Calculated properties

Q: What does HSE06-D3(BJ)//r2SCAN+rVV10 give for the reaction O-H* + AlMe2(OiPr) → O-AlMe(OiPr)* + CH4 (AlMe2(OiPr) = isopropoxodimethylaluminium) on methylated amorphous SiO2 as a model for SiOCH, with 2.8 Si–CH3 nm⁻² and 1.4 OH nm⁻² (1.45 nm² of surface per supercell) (remark: r2SCAN+rVV10 missed its lab check on barriers; one patch of a glass that a learned potential made; the slab may have a lower form)?
A: The activation barrier from the adsorbed state is 0.72 eV and the transition-state energy referenced to the reactants at infinite separation is -0.80 eV.

Q: What does HSE06-D3(BJ)//r2SCAN+rVV10 give for the reaction Si-H* + HfCp2Me2 → Si-Me* + HfH(C5H5)2Me (HfCp2Me2 = bis(cyclopentadienyl)dimethylhafnium) on Si(100)-(2×1):H with one H per dimer atom (1.18 nm² of surface per supercell) (remark: r2SCAN+rVV10 missed its lab check on barriers)?
A: The activation barrier from the adsorbed state is 1.01 eV and the transition-state energy referenced to the reactants at infinite separation is 0.32 eV.

Q: What does rev-vdW-DF2 on r2SCAN+rVV10 geometries give for the reaction Si-N + NH3 → Si-NH2 + H-N of one molecule with one Si-N bond in amorphous Si3N4 (at one 1.84 Å bond picked as typical, with the attacked Si bonded to 4 N, and the leaving N to 3 Si at angles of 102° and 118° to the bond) (remark: barely checked against measurements; a learned potential made the glass; other bonds change too; probably about 0.2 eV too low, to judge by coupled cluster on molecules; the highest of 2 saddles; the molecule is no longer intact at the start; a higher saddle may lie on the way)?
A: The activation energy relative to the molecule's lowest-energy state next to the bond is 0.48 eV.

Task: estimate the HSE06-D3(BJ)//r2SCAN+rVV10 with a CCSD(T) cluster correction result for the etch step (*Ge)(*GeH)2GeH + HF(g) + HF(g) → (*Ge)(*GeH)2GeF + HF(g) + H2(g) (HF replacing H, with a second HF as the proton's relay) on (110) surface of germanium with every outermost atom terminated by a single hydrogen atom (simulation box with 1.36 nm² in-plane area) (remark: r2SCAN+rVV10 missed its lab check on barriers).
Answer: activation energy from the adsorbed state 1.77 eV, ΔE‡ measured from the separated reactants 1.39 eV and backward barrier from the surface-bound products 2.06 eV

Task: estimate the RPBE//r2SCAN+rVV10 result for the reaction C2H2(g) → C2H2* (addition to dangling bonds; one C atom bonds to each site) at two top atoms that surface each other across a trough (bare Ge and bare Ge) on otherwise H-covered Si(110) (1.25 nm² cell) (remark: r2SCAN+rVV10 missed its lab check on barriers; a lower path may exist).
Answer: activation energy from the adsorbed state 0.17 eV, apparent barrier referenced to separated reactants 0.27 eV, activation energy for the back reaction 1.73 eV and Ea,overall (largest energy increase from any state to a later one) 0.27 eV

Q: What does r2SCAN+rVV10 give for the reaction CH3(g) + H* → CH4(g) (abstraction by a radical) at a surface Si atom on 4H-SiC(11-20) covered with H (slab model with a 1.07 nm² lateral cell) (remark: this method missed its lab check on barriers)?
A: The activation energy from the adsorbed state is 0.20 eV, the apparent barrier referenced to separated reactants is 0.07 eV, the backward barrier from the adsorbed products is 0.98 eV and the effective energy barrier including the desorption step (largest climb from any state to any later state) is 0.20 eV.